Simulation summary

With AM05, we obtain for alpha-Zr (space group P63/mmc) (-1% uniaxial strain along [11-20]) a density of states within about 0.2 eV of the Fermi level of 1.047 states/eV per atom and a mean Fermi velocity of 3.245 10⁵ m/s.
Calculations on Ta2Nb2AsP3 (space group C2, no. 5) with DFT (PBEsol) yield a calculated band gap of 0.00 eV.
With DFT (r2SCAN), we obtain for HfAgGa2 (space group P4/mmm, no. 123) ((001) biaxial strain, ε = -3%) a calculated band gap of 0.00 eV.
Calculations on CoCu2Ni (space group Cm, no. 8) with optB88-vdW yield a volume of 11.3 Å³ per atom.
With MACE-MPA-0 (machine-learned potential), we obtain for Ti2MoN3 (space group P-3m1) a volume of 9.8 Å³ per atom.
Calculations on Hg2P3Cl (space group C2/c) (+0.8% uniaxial strain along [100]) with PET-OMAD-S (machine-learned potential) yield an energy relative to the unstrained cell of 0.192 meV/atom and a uniaxial stress, positive in tension of 0.357 GPa.
With revTPSS, we obtain for ScY2AlN4 (space group P-42m, no. 111) a formation energy of -1.35 eV per atom.
With DFT (r2SCAN), we obtain for CdZnSeS (space group Pmm2) (-2% biaxial strain in the (001) plane) a volume of 23.6 Å³ per atom.